Simulation summary

Task: estimate the rev-vdW-DF2 result for OCHNCO* on Cu(111).
Answer: shortest interfacial C–Cu bond, adsorbate C to surface Cu 1.98 Å, shortest interfacial N–Cu bond, adsorbate N to surface Cu 2.08 Å, shortest interfacial O–Cu bond, adsorbate O to surface Cu 2.11 Å, longest intra-adsorbate O-C bond length 1.25 Å, longest intra-adsorbate C-N bond length 1.42 Å and d(C–H) in the adsorbate 1.10 Å